reaction Ru(tmm)(CO)3(g) + 7 N2O(g) → Ru(s) + 3 CO2(g) + 4 CO(g) + 3 H2(g) + 7 N2(g), tmm: trimethylenemethane
functional: r2SCAN+rVV10//rev-vdW-DF2
remark: this method missed its lab check, putting depositions too far uphill
electronic reaction energy: -12.57 eV
reaction free energy with each gas at 1 bar (200 °C): -19.68 eV
reaction free energy with each gas at 1 bar (300 °C): -20.94 eV
reaction free energy with each gas at 1 bar (400 °C): -22.22 eV

reaction ScCp3(g) + 3 Al(CH3CH(CH2)CH3)3(g) → Al3Sc(s) + 3 CpH(g) + 3 CH3CH(CH3)CH3(g) + 6 CH3C(CH2)CH3(g)
functional: r2SCAN+rVV10//rev-vdW-DF2
remark: this method missed its lab check, putting depositions too far uphill
electronic reaction energy: 4.03 eV
reaction free energy with each gas at 1 bar (200 °C): -2.37 eV
reaction free energy with each gas at 1 bar (300 °C): -3.61 eV
reaction free energy with each gas at 1 bar (400 °C): -4.82 eV

reaction Ni(PF3)4(g) + 1/2 [AlCl3]2(g) + 3/2 H2(g) → NiAl(s) + 4 PF3(g) + 3 HCl(g)
functional: rev-vdW-DF2
remark: this method missed its lab check, putting depositions too far uphill
electronic reaction energy: 4.23 eV
reaction free energy with each gas at 1 bar (200 °C): 0.99 eV
reaction free energy with each gas at 1 bar (300 °C): 0.37 eV
reaction free energy with each gas at 1 bar (400 °C): -0.23 eV

reaction NiCp(NO)(g) + 2 SiH3CH3(g) → NiSi2(s) + CpH(g) + 3/2 H2(g) + NO(g) + 2 CH4(g)
functional: RPBE//rev-vdW-DF2
remark: this method missed its lab check, putting depositions too far uphill
electronic reaction energy: -0.60 eV
reaction free energy with each gas at 1 bar (200 °C): -1.89 eV
reaction free energy with each gas at 1 bar (300 °C): -2.17 eV
reaction free energy with each gas at 1 bar (400 °C): -2.44 eV

the reaction Rh(EtCp)(cod)(g) + 9/2 CH3CH(CH3)OH(g) → Rh(s) + 9/2 CH3C(CH3)O(g) + 15/2 C2H4(g), cod: 1,5-cyclooctadiene
functional: optB88-vdW//rev-vdW-DF2
remark: this method missed its lab check, putting depositions too far uphill
electronic reaction energy: 5.49 eV
reaction free energy with each gas at 1 bar (200 °C): -1.08 eV
reaction free energy with each gas at 1 bar (300 °C): -2.29 eV
reaction free energy with each gas at 1 bar (400 °C): -3.48 eV

reaction Co(acac)3(g) + SiH3N(CH3)2(g) → CoSi(s) + 2 CH2CCHCCH(g) + HCN(g) + 6 CO(g) + 21/2 H2(g), acac: acetylacetonate
functional: r2SCAN+rVV10//rev-vdW-DF2
remark: this method missed its lab check, putting depositions too far uphill
electronic reaction energy: 21.94 eV
reaction free energy with each gas at 1 bar (200 °C): 7.12 eV
reaction free energy with each gas at 1 bar (300 °C): 4.59 eV
reaction free energy with each gas at 1 bar (400 °C): 2.05 eV

reaction 2 Ru(chd)(CO)3(g) + 9 SiH2Cl2(g) → Ru2Si3(s) + 2 C6H6(g) + 6 SiHCl3(g) + 6 CO(g) + 8 H2(g), chd: 1,3-cyclohexadiene
functional: optB88-vdW//rev-vdW-DF2
remark: this method missed its lab check, putting depositions too far uphill
electronic reaction energy: 1.68 eV
reaction free energy with each gas at 1 bar (200 °C): -5.62 eV
reaction free energy with each gas at 1 bar (300 °C): -6.93 eV
reaction free energy with each gas at 1 bar (400 °C): -8.24 eV

the reaction 3 Ir(acac)3(g) + 10 SiH2I2(g) → Ir3Si5(s) + 5 SiI4(g) + 9/2 CH3CHCH2(g) + 9 CH2CO(g) + 9/2 C2H4(g) + 9/2 CO2(g) + 10 H2(g), acac: acetylacetonate
functional: optB88-vdW//rev-vdW-DF2
remark: this method missed its lab check, putting depositions too far uphill
electronic reaction energy: 10.23 eV
reaction free energy with each gas at 1 bar (200 °C): -9.12 eV
reaction free energy with each gas at 1 bar (300 °C): -12.71 eV
reaction free energy with each gas at 1 bar (400 °C): -16.28 eV

the reaction Mo(C6H6)(CO)3(g) + 3/2 (CH3)2NNH2(g) → Mo(s) + C6H6(g) + 3/2 HN(CH3)2(g) + 3/2 CO2(g) + 3/2 HCN(g)
functional: rev-vdW-DF2
remark: this method missed its lab check, putting depositions too far uphill
electronic reaction energy: -0.39 eV
reaction free energy with each gas at 1 bar (200 °C): -2.59 eV
reaction free energy with each gas at 1 bar (300 °C): -3.01 eV
reaction free energy with each gas at 1 bar (400 °C): -3.43 eV

reaction Ni(CH2CHCH2)2(g) → Ni(s) + CH3CHCH2(g) + CH2CCH2(g)
functional: r2SCAN+rVV10//rev-vdW-DF2
remark: this method missed its lab check, putting depositions too far uphill
electronic reaction energy: 0.30 eV
reaction free energy with each gas at 1 bar (200 °C): -0.61 eV
reaction free energy with each gas at 1 bar (300 °C): -0.79 eV
reaction free energy with each gas at 1 bar (400 °C): -0.96 eV

reaction Ru(EtCp)2(g) → Ru(s) + 19/2 C(s) + 9/2 CH4(g)
functional: rev-vdW-DF2
remark: this method missed its lab check, putting depositions too far uphill
electronic reaction energy: -4.77 eV
reaction free energy with each gas at 1 bar (200 °C): -7.06 eV
reaction free energy with each gas at 1 bar (300 °C): -7.48 eV
reaction free energy with each gas at 1 bar (400 °C): -7.89 eV

reaction WCl6(g) + 5 SiH2Cl2(g) → WSi2(s) + 3 SiCl2(g) + 10 HCl(g)
functional: r2SCAN+rVV10//rev-vdW-DF2
remark: this method missed its lab check, putting depositions too far uphill
electronic reaction energy: 8.37 eV
reaction free energy with each gas at 1 bar (200 °C): 3.45 eV
reaction free energy with each gas at 1 bar (300 °C): 2.50 eV
reaction free energy with each gas at 1 bar (400 °C): 1.55 eV

reaction Co(Me-amd)2(g) + 2/3 Si3H8(g) → CoSi2(s) + 2 CH3NC(CH3)NCH2(g) + 11/3 H2(g), Me-amd: N,N'-dimethylacetamidinate
functional: optB88-vdW//rev-vdW-DF2
remark: this method missed its lab check, putting depositions too far uphill
electronic reaction energy: 0.09 eV
reaction free energy with each gas at 1 bar (200 °C): -2.42 eV
reaction free energy with each gas at 1 bar (300 °C): -2.85 eV
reaction free energy with each gas at 1 bar (400 °C): -3.29 eV

reaction Ir(Me-amd)(CO)2(g) → Ir(s) + 1/2 CH3CHNCH3(g) + 1/2 CH3NCCH2(g) + CH2NH(g) + 2 CO(g), Me-amd: N,N'-dimethylacetamidinate
functional: rev-vdW-DF2
remark: this method missed its lab check, putting depositions too far uphill
electronic reaction energy: 3.10 eV
reaction free energy with each gas at 1 bar (200 °C): 0.73 eV
reaction free energy with each gas at 1 bar (300 °C): 0.29 eV
reaction free energy with each gas at 1 bar (400 °C): -0.14 eV

reaction 23 NiSi(s) + Ni(Me-amd)2(g) → 12 Ni2Si(s) + Si3N4(s) + 8 SiC(s) + 9 H2(g), Me-amd: N,N'-dimethylacetamidinate
functional: rev-vdW-DF2
remark: this method missed its lab check, putting depositions too far uphill
electronic reaction energy: -8.22 eV
reaction free energy with each gas at 1 bar (200 °C): -13.68 eV
reaction free energy with each gas at 1 bar (300 °C): -14.43 eV
reaction free energy with each gas at 1 bar (400 °C): -15.18 eV

reaction 2 MoOCl4(g) + 7/4 Si2H6(g) → MoSi2(s) + MoO2Cl2(g) + 3/2 SiCl4(g) + 21/4 H2(g)
functional: optB88-vdW//rev-vdW-DF2
remark: this method missed its lab check, putting depositions too far uphill
electronic reaction energy: -5.02 eV
reaction free energy with each gas at 1 bar (200 °C): -7.04 eV
reaction free energy with each gas at 1 bar (300 °C): -7.41 eV
reaction free energy with each gas at 1 bar (400 °C): -7.79 eV

reaction Cu(P(CH3)3)Cp(g) + 9/2 [AlH(CH3)2]2(g) → CuAl2(s) + AlCp(g) + 6 Al(CH3)3(g) + P(CH3)3(g) + 9/2 H2(g)
functional: RPBE//rev-vdW-DF2
remark: this method missed its lab check, putting depositions too far uphill
electronic reaction energy: 2.30 eV
reaction free energy with each gas at 1 bar (200 °C): -2.76 eV
reaction free energy with each gas at 1 bar (300 °C): -3.72 eV
reaction free energy with each gas at 1 bar (400 °C): -4.68 eV

reaction Pt(MeCp)(CH3)3(g) + SiH3CH3(g) → PtSi(s) + cyclo[C(CH2)CHCHCHCH](g) + 2 C2H4(g) + 4 H2(g)
functional: rev-vdW-DF2
remark: this method missed its lab check, putting depositions too far uphill
electronic reaction energy: 1.02 eV
reaction free energy with each gas at 1 bar (200 °C): -2.52 eV
reaction free energy with each gas at 1 bar (300 °C): -3.12 eV
reaction free energy with each gas at 1 bar (400 °C): -3.72 eV

reaction 7/12 TaSi2(s) + SiH3N(CH3)2(g) → 1/4 Si3N4(s) + 17/12 SiC(s) + 7/12 TaC(s) + 9/2 H2(g)
functional: rev-vdW-DF2
remark: not checked against measurements
electronic reaction energy: -1.85 eV
reaction free energy with each gas at 1 bar (200 °C): -4.13 eV
reaction free energy with each gas at 1 bar (300 °C): -4.46 eV
reaction free energy with each gas at 1 bar (400 °C): -4.80 eV

reaction NbCp(CO)4(g) + 4 SiH3Cl(g) → NbSi2(s) + 5/3 CH3CCH(g) + 2 SiCl2(g) + 4 CO(g) + 31/6 H2(g)
functional: RPBE//rev-vdW-DF2
remark: this method missed its lab check, putting depositions too far uphill
electronic reaction energy: 6.20 eV
reaction free energy with each gas at 1 bar (200 °C): 0.62 eV
reaction free energy with each gas at 1 bar (300 °C): -0.44 eV
reaction free energy with each gas at 1 bar (400 °C): -1.50 eV

reaction 3 Rh(C2H4)2Cp(g) + 8 SiH2I2(g) → Rh3Si4(s) + 3 CpH(g) + 4 SiI4(g) + 6 C2H4(g) + 13/2 H2(g)
functional: optB88-vdW//rev-vdW-DF2
remark: this method missed its lab check, putting depositions too far uphill
electronic reaction energy: -4.31 eV
reaction free energy with each gas at 1 bar (200 °C): -9.38 eV
reaction free energy with each gas at 1 bar (300 °C): -10.37 eV
reaction free energy with each gas at 1 bar (400 °C): -11.35 eV

reaction 12/7 Ni2Si(s) + Ni(CH2CHCH2)2(g) → 1/7 Ni31Si12(s) + 7/2 C(s) + 5/2 CH4(g)
functional: RPBE//rev-vdW-DF2
remark: this method missed its lab check, putting depositions too far uphill
electronic reaction energy: -3.46 eV
reaction free energy with each gas at 1 bar (200 °C): -4.24 eV
reaction free energy with each gas at 1 bar (300 °C): -4.39 eV
reaction free energy with each gas at 1 bar (400 °C): -4.53 eV

reaction TiCpCl3(g) + 3/2 [AlCl3]2(g) + 9/2 H2(g) → TiAl(s) + AlCp(g) + AlCl3(g) + 9 HCl(g)
functional: r2SCAN+rVV10//rev-vdW-DF2
remark: this method missed its lab check, putting depositions too far uphill
electronic reaction energy: 13.66 eV
reaction free energy with each gas at 1 bar (200 °C): 10.65 eV
reaction free energy with each gas at 1 bar (300 °C): 10.04 eV
reaction free energy with each gas at 1 bar (400 °C): 9.46 eV

reaction 5 MoO2Br2(g) + 18 SiHCl3(g) + 18 H2(g) → Mo5Si3(s) + 5 SiBr2(g) + 10 SiO(g) + 54 HCl(g)
functional: RPBE//rev-vdW-DF2
remark: this method missed its lab check, putting depositions too far uphill
electronic reaction energy: 52.73 eV
reaction free energy with each gas at 1 bar (200 °C): 32.21 eV
reaction free energy with each gas at 1 bar (300 °C): 28.10 eV
reaction free energy with each gas at 1 bar (400 °C): 24.03 eV